compound  case  functional  remark  ⁷¹Ga C_Q [MHz]
reduced-density amorphous InGaZnO4 (ρ = 5.24 g cm⁻³)  Ga atom (bonded to 4 O; 3.91 Å from the defect) at an O vacancy holding two H (charge +2; as one H on metal and a hydroxyl; the missing O was bonded to 2 Ga and 2 Zn; nearest metals Ga at 1.8 Å, Ga at 1.9 Å, Zn at 2.6 Å, Zn at 3.4 Å and Zn at 3.6 Å)  HSE06 on r2SCAN geometries  such values missed their lab check; a learned potential made the glass; includes a lasting rearrangement of the glass  17.9